Simulation summary

GGA-PBEsol run on SrNi2Al9 in No. 191, neutral Al vacancy (V_Al) (2-fold site), simulation box of 24 atoms finished: density of states within about 0.4 eV of the Fermi level = 0.282 states/eV per atom
r²SCAN run on Mg2PtGaO6 in No. 146, neutral O vacancy (V_O) (site 2 of 2), 40-atom cell, chemical potentials of the pure elements finished: formation energy = 2.05 eV
HISS run on FeOs2RuAl8 in No. 6 finished: computed band gap = 0.00 eV
HISS run on Na9Ag3Sb4O16 in No. 3 (remark: doubtful: it includes the strain energy of another functional's geometry) finished: energy of mixing from Ag3SbO4 and Na3SbO4 in the P4122 structure = 7.694 meV/atom
r²SCAN run on GaAl3B4N8 in No. 8, P substituting for N (P_N) (site 3 of 8), 1 in every 16 substituted finished: substitution energy = 7.41 eV
HSE06 run on Pb3SSeTe in No. 156, neutral Te vacancy (V_Te) (site 1 of 2), simulation box of 36 atoms finished: computed widest gap near the Fermi level = 0.673 eV, computed gap between filled and empty levels = 0.673 eV
r²SCAN run on Ca2PdO4 in Fd-3m (remark: doubtful: the cell is unstable against strain in DFT) finished: elastic constant C11 = -1894 GPa, elastic constant C12 = 1121 GPa, elastic constant C44 = 17.68 GPa
r²SCAN run on Ba4ZnCdAs2Sb2 in No. 8 finished: onset of strong absorption (10 per μm) = 1.686 eV, reflectance at 589 nm = 39.60 %, refractive index at 589 nm = 4.064, extinction coefficient at 589 nm = 1.127, refractive index at 193 nm = 1.260, extinction coefficient at 193 nm = 1.807